According to r2SCAN+rVV10, a surface O atom (bonded to N of the adsorbate; 2.0 Å above the adsorbate-free surface's top heavy atom) beside reacted NF3 (split into NO (with O from the slab, with no bond to the surface) and 3 × F (on Ga)) on clean β-Ga₂O₃(010) slab (areal coverage of 0.73 per square nanometer) (remark: the surface is metastable, as it has a lower form; other products may be lower) has a bond length between surface O and adsorbate N of 1.12 Å.